DFT results

Crystal, Symmetry, Functional, Result
RbTaH2Cl8, P-1, r2SCAN with spin–orbit coupling, spin splitting ΔEVB 0.00 meV; valence-band spin-splitting coefficient α 0.00 eV Å; spin splitting of the conduction band 0.00 meV; spin-splitting parameter α of the conduction band 0.00 eV Å
MgGa2VO6, P1, r2SCAN+U, second-order elastic constant C45 -4.5 GPa; second-order elastic constant C46 -3.7 GPa; second-order elastic constant C56 -15.8 GPa
barium niobium ruthenium arsenide BaNbRuAs₂, "I4̄m2, #119", r2SCAN, bare conduction-electron plasma energy Ep 2.64 eV; smallest eigenvalue of the unscreened plasma frequency tensor 1.01 eV; energy of the lowest-lying plasmon 11.70 eV; fraction of incident sunlight absorbed by an opaque specimen 55 %; light transmittance τv of a 10 nm layer 35 %; width of the photon-energy range with hyperbolic dispersion 0.00 eV
Sr₂GeSi₂, "C2/m, #12", r2SCAN, Re εr at 633 nm wavelength 5.4; imaginary permittivity ε″ at 633 nm 10